At the r²SCAN level, Zn3Ta in Pm-3m, No. 221 shows a net magnetic moment μ of 0.00 μB/atom.
According to r2SCAN+U, Rb2MnO3 in C2/c has a net magnetic moment μ of 0.00 μB/atom.
According to r2SCAN+rVV10, Be3MnTe4 in I-42m has a net magnetic moment μ of 0.00 μB/atom.
According to r²SCAN, AgPd2Ca2 in Immm, No. 71 has a net magnetic moment μ of 0.00 μB/atom.